Calculated properties

According to PET-OMat-S (machine-learned potential), AlN$_{4}$Sc$_{3}$ (R$\bar{3}$m, No. 166) ((0001) biaxial strain, ε = -1%) has a total energy per atom referenced to zero strain of 3.290 meV/atom and a mean in-plane stress (negative in compression) of -4.994 GPa. At the DD-r2SCANH level, CdHgMgSe$_{3}$ (P$\bar{4}$m2, No. 115) shows a calculated smallest direct gap of 1.705 eV. According to PET-OMat-S (machine-learned potential), AsGaInN (Pmn2$_{1}$, No. 31) ((001) biaxial strain, ε = -1%) (remark: without LO-TO splitting) has a highest Γ-point phonon frequency of 537 cm⁻¹. According to r2SCAN, Mg$_{2}$S$_{3}$Te$_{2}$Zn$_{3}$ (R3m, No. 160) (uniaxial [1$\bar{1}$00] strain of -1%) has a volume per atom of 24.3 A^3/atom. According to WC, Y2ZnIn (P4/mmm) (-1.2% uniaxial strain along [001]) has a density of electronic states g(E) within roughly 0.2 eV on either side of the Fermi level of 0.737 states/eV per atom and a Fermi velocity averaged over the Fermi surface of 3.111 10⁵ m/s. At the vdW-DF-C09 level, MgYCu2Si2 (P-3m1) (remark: doubtful: it includes the strain energy of another functional's geometry) shows a formation enthalpy of -0.48 eV atom⁻¹. According to AM05, Ag$_{2}$S$_{3}$Ti (Cmc2$_{1}$, No. 36) has an electron effective mass of 0.87 m_0. At the r2SCAN+SOC level, ZrTi2CuN (P4/mmm) shows a formation enthalpy of -0.86 eV atom⁻¹. According to PBEsol, K$_{2}$O$_{8}$PbSSe (R3m, No. 160) has a formation enthalpy of -1.52 eV atom⁻¹. At the r2SCAN level, Ga$_{5}$P$_{4}$Sb (I$\bar{4}$, No. 82) shows a formation enthalpy of -0.44 eV atom⁻¹. At the r2SCAN level, Au$_{2}$CsK$_{3}$P$_{2}$ (Pm, No. 6) shows a volume per atom of 30.1 A^3/atom. According to rVV10, Ti2ZrS5Se (P3m1) (remark: without LO-TO splitting) has a highest Γ-point phonon frequency of 354 cm⁻¹. At the HSE06 level, BiLi$_{2}$Rb$_{4}$Sb (Amm2, No. 38) (uniaxial [001] strain of +1.5%) shows a lattice parameter a of 6.520 angstrom, a unit cell dimension b of 11.16 angstrom, a cell parameter along the c axis of 8.986 angstrom, a mass density of 3.485 g/cm3, an average nearest-neighbor distance of 3.233 angstrom and a shortest Sb–neighbor distance in the first coordination shell of 2.693 angstrom. At the SevenNet-l3i5 (machine-learned potential) level, BeHg$_{6}$Se$_{5}$Te$_{2}$ (R3m, No. 160) shows a Hill-averaged shear modulus G$_{H}$ of 12.61 GPa, a Hill-averaged Young's modulus of 34.38 GPa, an elastic modulus C$_{11}$ of 60.39 GPa, an elastic modulus C$_{12}$ of 33.07 GPa, an elastic modulus C$_{13}$ of 29.82 GPa and an elastic modulus C$_{33}$ of 71.87 GPa. At the HSE12s level, GeSiC2 (R3m) (at 10 GPa) shows a calculated smallest direct gap of 2.909 eV. According to HSE06, MgO$_{6}$PbTi$_{2}$ (Pmm2, No. 25) has a formation enthalpy of -2.67 eV atom⁻¹. According to PBEsol, AlMoRh$_{2}$ (P4/mmm, No. 123) has a density of electronic states g(E) within roughly 0.2 eV on either side of the Fermi level of 0.382 states/eV per atom, a Fermi velocity averaged over the Fermi surface of 5.296 10⁵ m/s, a Hill-averaged shear modulus G$_{H}$ of 142.9 GPa, a Hill-averaged Young's modulus of 360.6 GPa, an elastic modulus C$_{11}$ of 478.3 GPa and an elastic modulus C$_{12}$ of 101.8 GPa. According to PBEsol, PbCl2-type calcium dichloride has a formation enthalpy of -2.44 eV atom⁻¹. Experimentally, CaCl2 (Pnnm) has a formation enthalpy of -190 kcal/mol. At the WC level, magnesium indium selenide (MgIn$_{2}$Se$_{4}$) (I$\bar{4}$2m, No. 121) ((110) biaxial strain, ε = -0.8%) shows a total energy per atom referenced to zero strain of 0.809 meV/atom and a mean in-plane stress (negative in compression) of -0.587 GPa. At the rev-vdW-DF2 level, Cu3Au-type Ir$_{3}$Nb (uniaxial [110] strain of +2%) shows a density of electronic states g(E) within roughly 0.2 eV on either side of the Fermi level of 0.421 states/eV per atom, a Fermi velocity averaged over the Fermi surface of 5.885 10⁵ m/s, a total energy per atom referenced to zero strain of 9.341 meV/atom and a stress along the uniaxial loading direction (positive for tension) of 9.802 GPa. At the PBEsol level, Br$_{2}$ClI$_{3}$KRbZr (P1, No. 1) shows a formation enthalpy of -1.62 eV atom⁻¹. According to SOGGA11, CScZr$_{3}$ (Pm$\bar{3}$m, No. 221) (remark: without LO-TO splitting) has a highest Γ-point phonon frequency of 464 cm⁻¹. At the PET-OMat-S (machine-learned potential) level, Au$_{3}$Sr (R$\bar{3}$m, No. 166) shows a K$_{0}$ of 56 GPa. According to HISS, Ag$_{2}$CaGaS$_{4}$ (I$\bar{4}$2m, No. 121) has a density of electronic states g(E) within roughly 0.2 eV on either side of the Fermi level of 0.240 states/eV per atom.